DFT results

* FeOsO4 [I41md], transition: Néel: r²SCAN+U linear response mean-field Néel temperature by linear response 751 K